Q: What does r2SCAN meta-GGA give for CaSnGe in Cmcm?
A: The λ at the reflectance dip is 430 nm and the reflectivity at the bottom of the spectral dip is 46 %.

Q: What does r2SCAN meta-GGA give for BaCaSn$_3$ in Cmcm?
A: The λ at the reflectance dip is 550 nm and the reflectivity at the bottom of the spectral dip is 41 %.

Task: estimate the r2SCAN meta-GGA result for MnAuAl$_2$ in P4/mmm.
Answer: λ at the reflectance dip 390 nm and reflectivity at the bottom of the spectral dip 42 %

Task: estimate the r2SCAN meta-GGA result for Y$_3$MgAl$_2$ in P4/mmm.
Answer: λ at the reflectance dip 410 nm and reflectivity at the bottom of the spectral dip 55 %

Task: estimate the r2SCAN meta-GGA result for YScIr in Pnma.
Answer: λ at the reflectance dip 530 nm and reflectivity at the bottom of the spectral dip 43 %

Q: What does r2SCAN meta-GGA give for Ba$_2$Pd$_5$Sb in I4mm?
A: The λ at the reflectance dip is 420 nm and the reflectivity at the bottom of the spectral dip is 37 %.

Task: estimate the r2SCAN meta-GGA result for Y$_8$P$_3$NSe$_3$ in R-3m.
Answer: λ at the reflectance dip 560 nm and reflectivity at the bottom of the spectral dip 19 %

Q: What does r2SCAN meta-GGA give for LaZnAsN in R3m?
A: The λ at the reflectance dip is 490 nm and the reflectivity at the bottom of the spectral dip is 9 %.

Task: estimate the r2SCAN meta-GGA result for Ti5FeIr4 in P4/mmm.
Answer: λ at the reflectance dip 440 nm and reflectivity at the bottom of the spectral dip 52 %

Task: estimate the r2SCAN meta-GGA result for YPd$_2$ZnGa$_2$ in P-3m1.
Answer: λ at the reflectance dip 400 nm and reflectivity at the bottom of the spectral dip 35 %

Q: What does r2SCAN meta-GGA give for ordered Hf$_{0.25}$Zr$_{0.75}$Ru in Pmmm?
A: The λ at the reflectance dip is 460 nm and the reflectivity at the bottom of the spectral dip is 47 %.

Task: estimate the r2SCAN meta-GGA result for Y2Cu3Ga6 in P-62m.
Answer: λ at the reflectance dip 490 nm and reflectivity at the bottom of the spectral dip 50 %